{"formula": "HfZr5N3", "sg": "#65", "case": "O interstitial (O(i))", "xc": "r2SCAN", "binding energy of one added O atom [eV]": 5.02, "volume that one added O atom takes up [Å³]": -2.3, "change of the cell's net moment with one O atom added [μB]": 0.00}